BaFCl (P4/nmm, tetragonal), +2.25% biaxial strain in the (001) plane by MACE-MPA-0+D3(BJ) (machine-learned potential) => energy relative to the unstrained cell 4.077 meV/atom, mean in-plane stress, positive in tension 1.172 GPa
TiSnSSe3, sheet, +2% uniaxial strain along a shortest lattice vector, other dimensions held by DFT (PBE) (remark: doubtful) => energy relative to the unstrained cell 3.060 meV/atom
ordered Sn₀.₂₅Si₀.₇₅ (P3m1, trigonal), +1.6% biaxial strain in the (0001) plane, other dimensions held by DFT (PBE) => energy relative to the unstrained cell 6.077 meV/atom, mean in-plane stress, positive in tension 2.486 GPa
CoNiSi₄ (R3̄m, rhombohedral), +3% biaxial strain in the (10-10) plane, other dimensions held by GFN1-xTB (tight binding) => energy relative to the unstrained cell 19.73 meV/atom, mean in-plane stress, positive in tension 6.572 GPa
InAlSb2 (R3m), +1.5% biaxial strain in the (0001) plane by PW91 => energy relative to the unstrained cell 3.621 meV/atom, mean in-plane stress, positive in tension 1.349 GPa
Sn3Ge4Si3 (Cm), +2% biaxial strain in the (11-20) plane by PET-MAD-S 1.6 (machine-learned potential) => energy relative to the unstrained cell 7.799 meV/atom, mean in-plane stress, positive in tension 2.376 GPa
Fe3Co2Pd2 (R3m), -3.6% uniaxial strain along [0001] by EAM (force field) => energy relative to the unstrained cell 11.37 meV/atom, uniaxial stress, positive in tension -8.021 GPa
TaNbMo2P4 (Amm2), +3% biaxial strain in the (001) plane, other dimensions held by MACE-MPA-0 (machine-learned potential) => energy relative to the unstrained cell 38.95 meV/atom, mean in-plane stress, positive in tension 12.74 GPa
TiMo2 (Fmmm), +1.5% biaxial strain in the (010) plane by EAM (force field) => energy relative to the unstrained cell 7.992 meV/atom, mean in-plane stress, positive in tension 5.123 GPa
MnFeB₈ (P2/m, monoclinic), +1.5% shear strain between [100] and [010] by MACE-MPA-0 (machine-learned potential) => energy relative to the unstrained cell 1.024 meV/atom, shear stress 3.065 GPa
NaY₂ScS₄ (C2/m, monoclinic), -3% uniaxial strain along [010] by PET-MAD-S 1.6 (machine-learned potential) => energy relative to the unstrained cell 5.429 meV/atom, uniaxial stress, positive in tension -2.926 GPa
alpha-quartz GeO2 (P3221), +1.5% biaxial strain in the (11-20) plane, other dimensions held by CHGNet 0.3.0 (machine-learned potential) => energy relative to the unstrained cell 1.673 meV/atom, mean in-plane stress, positive in tension 1.217 GPa
ordered Ge₀.₇₅Sn₀.₂₅ (R3m, rhombohedral), +3% uniaxial strain along [11-20], other dimensions held by GFN1-xTB (tight binding) => energy relative to the unstrained cell 7.092 meV/atom, uniaxial stress, positive in tension 2.744 GPa
ordered Mg₀.₅Cd₀.₅S (R3̄m, rhombohedral), +0.75% biaxial strain in the (0001) plane by PET-OMat-S (machine-learned potential) => energy relative to the unstrained cell 0.908 meV/atom, mean in-plane stress, positive in tension 0.991 GPa
Sr₂CuO₄ (I4/mmm, tetragonal), -1.5% uniaxial strain along [001] by PET-OMat-S (machine-learned potential) => energy relative to the unstrained cell 1.689 meV/atom, uniaxial stress, positive in tension -2.805 GPa
silicon dioxide (Pccn, orthorhombic), +1.6% biaxial strain in the (100) plane by non-SCC DFTB (tight binding) => energy relative to the unstrained cell 4.268 meV/atom, mean in-plane stress, positive in tension 3.285 GPa
ZrSnSe₂Te₂, sheet, -1.5% biaxial strain in its plane by MACE-MPA-0 (machine-learned potential) => energy relative to the unstrained cell 3.955 meV/atom, mean in-plane stress, positive in tension -0.933 N/m
cubic perovskite CsHgCl₃, +1.5% uniaxial strain along [110] by MACE-MPA-0 (machine-learned potential) => energy relative to the unstrained cell 0.638 meV/atom, uniaxial stress, positive in tension 0.430 GPa
InGaO₃ (R32, rhombohedral), -1.5% biaxial strain in the (10-10) plane by DFT (PBEsol) => energy relative to the unstrained cell 4.792 meV/atom, mean in-plane stress, positive in tension -4.328 GPa
CoNi2Cu (R3m), +2.4% uniaxial strain along [11-20] by EAM (force field) => energy relative to the unstrained cell 3.577 meV/atom, uniaxial stress, positive in tension 4.020 GPa
CdZnSSe (Cm, monoclinic), +3% biaxial strain in the (010) plane, other dimensions held by PET-MAD-S 1.6+D3(BJ) (machine-learned potential) => energy relative to the unstrained cell 17.88 meV/atom, mean in-plane stress, positive in tension 3.835 GPa
ReNbS₂Te₂, sheet, +2.4% biaxial strain in its plane by DFT (PBEsol) => energy relative to the unstrained cell 13.68 meV/atom, mean in-plane stress, positive in tension 2.881 N/m
Ba₂SrTi₃O₉ (Cmmm, orthorhombic), +0.8% uniaxial strain along [100] by rigid-ion Morse (force field) => energy relative to the unstrained cell 0.582 meV/atom, uniaxial stress, positive in tension 1.874 GPa
wurtzite GaAs (P63mc), -2.4% biaxial strain in the (0001) plane by GFN1-xTB (tight binding) => energy relative to the unstrained cell 11.22 meV/atom, mean in-plane stress, positive in tension -3.316 GPa